monoclinic calcium hafnium molybdenum oxide Ca2HfMoO6 (space group P21/c)
functional: r2SCAN+U
electron density-of-states effective mass: 13 m₀
effective conduction band density of states (300 K): 1.2e+21 cm⁻³
energy separation to the next conduction band of the same spin: 0.00 eV
m_h*: 4.6 m₀
valence band DOS mass: 7.8 m₀
effective DOS N_v (T = 300 K): 5.4e+20 cm⁻³

trigonal SrSiTeO6 (space group P312)
functional: r2SCAN
electron density-of-states effective mass: 0.58 m₀
effective conduction band density of states (300 K): 1.1e+19 cm⁻³
E_CB2 − E_CB1: 3.44 eV
m_h*: 8.1 m₀
valence band DOS mass: 20 m₀
effective DOS N_v (T = 300 K): 2.2e+21 cm⁻³

rhombohedral NaVS2O8 (space group R-3)
functional: r2SCAN+U
electron density-of-states effective mass: 6.4 m₀
effective conduction band density of states (300 K): 4.1e+20 cm⁻³
energy separation to the next conduction band of the same spin: 1.96 eV
energy distance to the bottom of the conduction band of opposite spin: 1.32 eV
m_h*: 6.2 m₀
valence band DOS mass: 8.7 m₀

tetragonal cerium thorium oxide Ce4ThO10 (space group I4/m)
functional: r2SCAN
electron density-of-states effective mass: 38 m₀
effective conduction band density of states (300 K): 5.8e+21 cm⁻³
E_CB2 − E_CB1: 0.00 eV
m_h*: 1.7 m₀
valence band DOS mass: 7.4 m₀
effective DOS N_v (T = 300 K): 5e+20 cm⁻³

orthorhombic MnRb2Br2Cl2 (space group Immm)
functional: r2SCAN+U+rVV10
electron density-of-states effective mass: 0.79 m₀
effective conduction band density of states (300 K): 1.8e+19 cm⁻³
energy separation to the next conduction band of the same spin: 0.40 eV
m_h*: 1.6 m₀
valence band DOS mass: 3.9 m₀
effective DOS N_v (T = 300 K): 2e+20 cm⁻³

triclinic silver magnesium telluride Ag14Mg2Te9 (space group P-1)
functional: r2SCAN+rVV10
electron density-of-states effective mass: 0.060 m₀
effective conduction band density of states (300 K): 3.7e+17 cm⁻³
E_CB2 − E_CB1: 0.81 eV
m_h*: 0.42 m₀
valence band DOS mass: 0.75 m₀
effective DOS N_v (T = 300 K): 1.6e+19 cm⁻³

monoclinic indium gallium telluride InGaTe3 (space group Cc)
functional: r2SCAN+rVV10
electron density-of-states effective mass: 0.65 m₀
effective conduction band density of states (300 K): 1.3e+19 cm⁻³
E_CB2 − E_CB1: 0.15 eV
m_h*: 0.40 m₀
valence band DOS mass: 0.62 m₀
effective DOS N_v (T = 300 K): 1.2e+19 cm⁻³

La2Pt2O7 (space group Fd-3m)
functional: r2SCAN
electron density-of-states effective mass: 1.9 m₀
effective conduction band density of states (300 K): 6.5e+19 cm⁻³
E_CB2 − E_CB1: 0.00 eV
m_h*: 2.1 m₀
valence band DOS mass: 6.8 m₀
effective DOS N_v (T = 300 K): 4.5e+20 cm⁻³